{"formula": "the reaction Ru(CH2CHCHCH2)(PhEt)* → Ru(PhEt)* + CH2CHCHCH2* on Ru(0001) precovered with 5.0 O per nm²", "case": "1.59 nm² cell, PhEt: ethylbenzene", "xc": "RPBE//rev-vdW-DF2", "remark": "the barrier may be far too high, as the path may not begin at the reactant's lowest pose; DFT didn't follow the whole path", "ETS relative to the gas-phase reactant [eV]": 1.48, "transition-state destabilisation relative to the clean surface, both energies referenced to the gas (positive = less stable) [eV]": 1.02}